Simulation summary

formula	symmetry	functional	DOS within ~0.4 eV of EF [states/eV per atom]
TaNbAl₆	C2/m, No. 12	PBE	0.174